Calculated properties

According to DD-PBE0 + transition-state theory with r²SCAN prefactors, oxygen vacancy in amorphous In–Ga–Zn–O (In:Ga:Zn = 4:2:3) (sample #5, 168 atoms) (remark: a learned potential made the glass; not checked against measurements) has an activation energy for defect diffusion (charge +2, 100–400 °C) of 1.58 eV and a log₁₀(D₀ / cm² s⁻¹) for charge state +2, 100–400 °C of -0.8.
According to r²SCAN + transition-state theory, interstitial H in amorphous In-Zn oxide (In:Zn = 2:1) (168-atom sample no. 7) (remark: a learned potential made the glass; the activation energy is too high, to judge by measurements) has an activation energy for defect diffusion (charge +1, 100–400 °C) of 1.24 eV and a log₁₀(D₀ / cm² s⁻¹) for charge state +1, 100–400 °C of -2.0.
According to r²SCAN + transition-state theory, an O vacancy in amorphous InGaZnO4 of low density (4.75 g/cm³) (168-atom sample no. 6) (remark: a learned potential made the glass; not checked against measurements) has an activation energy for defect diffusion (charge +2, 100–400 °C) of 1.71 eV and a log₁₀(D₀ / cm² s⁻¹) for charge state +2, 100–400 °C of -0.7.
At the HISS + transition-state theory with r²SCAN prefactors level, oxygen vacancy in amorphous In–Ga–Zn–O (In:Ga:Zn = 5:1:6) (sample #2, 162 atoms) (remark: a learned potential made the glass; not checked against measurements; corrected for the glass's own relaxation) shows an activation energy for defect diffusion (charge +2, 100–400 °C) of 1.66 eV and a log₁₀(D₀ / cm² s⁻¹) for charge state +2, 100–400 °C of -0.2.
According to HSE06 + transition-state theory with r²SCAN prefactors, oxygen vacancy in amorphous In–Ga–Zn–O (In:Ga:Zn = 1:4:1) (sample #4, 174 atoms) (remark: a learned potential made the glass; not checked against measurements) has an activation energy for defect diffusion (charge +2, 100–400 °C) of 1.03 eV and a log₁₀(D₀ / cm² s⁻¹) for charge state +2, 100–400 °C of -1.1.
At the r²SCAN + transition-state theory level, H at an interstitial site in amorphous In-Ga-Zn oxide (In:Ga:Zn = 3:2:1 at. ratio) (sample #6, 174 atoms) (remark: a learned potential made the glass; the activation energy is too high, to judge by measurements) shows an activation energy for defect diffusion (charge +1, 100–400 °C) of 1.01 eV and a log₁₀(D₀ / cm² s⁻¹) for charge state +1, 100–400 °C of -1.9.
At the DD-PBE0 + transition-state theory with r²SCAN prefactors level, an O vacancy in amorphous In-Ga-Zn oxide (In:Ga:Zn = 2:3:1) (174-atom sample no. 2) (remark: a learned potential made the glass; not checked against measurements; the highest saddle's energy is only estimated; corrected for the glass's own relaxation) shows an activation energy for defect diffusion (charge +2, 100–400 °C) of 1.90 eV and a log₁₀(D₀ / cm² s⁻¹) for charge state +2, 100–400 °C of -1.6.
According to r²SCAN + transition-state theory, H_i in a-In-Zn-O (In:Zn = 5:1) (sample #5, 174 atoms) (remark: a learned potential made the glass; the activation energy is too high, to judge by measurements) has an activation energy for defect diffusion (charge +1, 100–400 °C) of 1.35 eV and a log₁₀(D₀ / cm² s⁻¹) for charge state +1, 100–400 °C of -0.4.
At the DD-PBE0 + transition-state theory with r²SCAN prefactors level, H_i in a-Ga-Zn-O (Ga:Zn = 1:2) (sample #2, 156 atoms) (remark: a learned potential made the glass; the activation energy is too high, to judge by measurements) shows an activation energy for defect diffusion (charge +1, 100–400 °C) of 1.49 eV and a log₁₀(D₀ / cm² s⁻¹) for charge state +1, 100–400 °C of -2.1.
At the DD-PBE0 + transition-state theory with r²SCAN prefactors level, H_i in a-In-Zn-O (In:Zn = 1:3) (sample #3, 153 atoms) (remark: a learned potential made the glass; the activation energy is too high, to judge by measurements) shows an activation energy for defect diffusion (charge +1, 100–400 °C) of 1.48 eV and a log₁₀(D₀ / cm² s⁻¹) for charge state +1, 100–400 °C of -1.0.
According to DD-PBE0 + transition-state theory with r²SCAN prefactors, oxygen vacancy in amorphous In–Ga–Zn–O (In:Ga:Zn = 1:1:2) (sample #1, 162 atoms) (remark: a learned potential made the glass; not checked against measurements; corrected for the glass's own relaxation) has an activation energy for defect diffusion (charge +2, 100–400 °C) of 1.18 eV and a log₁₀(D₀ / cm² s⁻¹) for charge state +2, 100–400 °C of -2.5.
According to HSE06 (relaxed in HSE06) + transition-state theory with r²SCAN prefactors, oxygen vacancy in amorphous In–Ga–Zn–O (In:Ga:Zn = 1:3:6) (sample #4, 154 atoms) (remark: a learned potential made the glass; not checked against measurements; corrected for the glass's own relaxation) has an activation energy for defect diffusion (charge +2, 100–400 °C) of 1.15 eV and a log₁₀(D₀ / cm² s⁻¹) for charge state +2, 100–400 °C of -1.1.
At the HSE06 (relaxed in HSE06) + transition-state theory with r²SCAN prefactors level, oxygen vacancy in amorphous In–Ga–Zn–O (In:Ga:Zn = 3:1:2) (sample #6, 168 atoms) (remark: a learned potential made the glass; not checked against measurements; corrected for the glass's own relaxation; a lower path may be missing) shows an activation energy for defect diffusion (charge +2, 100–400 °C) of 1.46 eV and a log₁₀(D₀ / cm² s⁻¹) for charge state +2, 100–400 °C of -0.9.
At the HSE06 (relaxed in HSE06) + transition-state theory with r²SCAN prefactors level, H at an interstitial site in amorphous In-Ga-Zn oxide (In:Ga:Zn = 1:1:4 at. ratio) (sample #5, 156 atoms) (remark: a learned potential made the glass; the activation energy is too high, to judge by measurements) shows an activation energy for defect diffusion (charge +1, 100–400 °C) of 1.35 eV and a log₁₀(D₀ / cm² s⁻¹) for charge state +1, 100–400 °C of -0.4.
According to HSE06 (relaxed in HSE06) + transition-state theory with r²SCAN prefactors, H_i in a-In-Ga-O (In:Ga = 1:5) (sample #5, 180 atoms) (remark: a learned potential made the glass; the activation energy is too high, to judge by measurements) has an activation energy for defect diffusion (charge +1, 100–400 °C) of 1.17 eV and a log₁₀(D₀ / cm² s⁻¹) for charge state +1, 100–400 °C of -1.6.
At the DD-PBE0 + transition-state theory with r²SCAN prefactors level, H_i in a-In-Ga-O (In:Ga = 2:1) (sample #8, 180 atoms) (remark: a learned potential made the glass; the activation energy is too high, to judge by measurements) shows an activation energy for defect diffusion (charge +1, 100–400 °C) of 1.36 eV and a log₁₀(D₀ / cm² s⁻¹) for charge state +1, 100–400 °C of -1.2.